Simulation summary

Crystal & Case & Method & Remark & Result \\
\hline
gaseous AlBr3(NCMe) & name: (acetonitrile)tribromoaluminium & binary-encounter-Bethe (BEB) theory on Hartree-Fock orbitals with an ωB97M-V threshold & this method missed its lab check & σ$_{max}$ (total electron-impact ionization) 20.5 Å² \\
gaseous SiCl3(iPr-amd) & name: trichloro(N,N'-diisopropylacetamidinato)silane & binary-encounter-Bethe (BEB) theory on G0W0 levels//ωB97X-D3(BJ) & this method missed its lab check & σ$_{max}$ (total electron-impact ionization) 39.7 Å² \\
gaseous BeI & name: beryllium monoiodide & binary-encounter-Bethe (BEB) theory on G0W0 levels//ωB97X-D3(BJ) & this method missed its lab check & σ$_{max}$ (total electron-impact ionization) 7.92 Å² \\
gaseous Nb(OEt)3 & name: triethoxoniobium & binary-encounter-Bethe (BEB) theory on G0W0 levels//ωB97X-D3(BJ) & not checked against measurements & σ$_{max}$ (total electron-impact ionization) 29.8 Å²; electron kinetic energy at the ionisation cross-section peak (E$_{peak}$) 74 eV \\
gaseous AlH(NMe2)2 & name: bis(dimethylamido)hydridoaluminium & binary-encounter-Bethe (BEB) theory on Hartree-Fock orbitals with an ωB97M-V threshold & this method missed its lab check & σ$_{max}$ (total electron-impact ionization) 18.7 Å² \\
gaseous HfOI2 & name: diiodooxohafnium & binary-encounter-Bethe (BEB) theory on G0W0 levels//ωB97X-D3(BJ) & not checked against measurements & σ$_{max}$ (total electron-impact ionization) 16.4 Å²; electron kinetic energy at the ionisation cross-section peak (E$_{peak}$) 61 eV \\
gaseous Bi(OMe)2 & name: dimethoxobismuth & binary-encounter-Bethe (BEB) theory on G0W0 levels//ωB97X-D3(BJ) & this method missed its lab check & σ$_{max}$ (total electron-impact ionization) 14.7 Å² \\
gaseous B(allyl)Me2 & name: (allyl)dimethylborane & binary-encounter-Bethe (BEB) theory on Hartree-Fock orbitals with an ωB97M-V threshold & this method missed its lab check & σ$_{max}$ (total electron-impact ionization) 15.1 Å² \\
gaseous GeH2Br2 & name: dibromogermane & binary-encounter-Bethe (BEB) theory on G0W0 levels//ωB97X-D3(BJ) & this method missed its lab check & σ$_{max}$ (total electron-impact ionization) 12.7 Å² \\
gaseous Ru(PF3)2 & name: bis(trifluorophosphine)ruthenium & binary-encounter-Bethe (BEB) theory on G0W0 levels//ωB97X-D3(BJ) & not checked against measurements; a ground state's spin is unsure & σ$_{max}$ (total electron-impact ionization) 18.7 Å²; electron kinetic energy at the ionisation cross-section peak (E$_{peak}$) 96 eV \\
gaseous AsCl2(NCO) & name: dichloro(isocyanato)arsine & binary-encounter-Bethe (BEB) theory on Hartree-Fock orbitals with an ωB97M-V threshold & this method missed its lab check & σ$_{max}$ (total electron-impact ionization) 12.8 Å² \\
gaseous Mn(CO)2 & name: dicarbonylmanganese & binary-encounter-Bethe (BEB) theory on G0W0 levels//ωB97X-D3(BJ) & not checked against measurements & σ$_{max}$ (total electron-impact ionization) 11.4 Å²; electron kinetic energy at the ionisation cross-section peak (E$_{peak}$) 92 eV \\
gaseous Ni(OH)(dmamp) & name: (1-dimethylamino-2-methyl-2-propoxo)(hydroxo)nickel & binary-encounter-Bethe (BEB) theory on G0W0 levels//ωB97X-D3(BJ) & not checked against measurements & σ$_{max}$ (total electron-impact ionization) 26.2 Å²; electron kinetic energy at the ionisation cross-section peak (E$_{peak}$) 86 eV \\
gaseous BCl2(NSi2H6) & name: dichloro(disilylamino)borane & binary-encounter-Bethe (BEB) theory on G0W0 levels//ωB97X-D3(BJ) & this method missed its lab check & σ$_{max}$ (total electron-impact ionization) 18.7 Å² \\
gaseous HONO & name: nitrous acid & binary-encounter-Bethe (BEB) theory on G0W0 levels//ωB97X-D3(BJ) & this method missed its lab check & σ$_{max}$ (total electron-impact ionization) 4.91 Å² \\
gaseous GaH(PH3) & name: hydrido(phosphine)gallium & binary-encounter-Bethe (BEB) theory on Hartree-Fock orbitals with an ωB97M-V threshold & this method missed its lab check & σ$_{max}$ (total electron-impact ionization) 9.13 Å² \\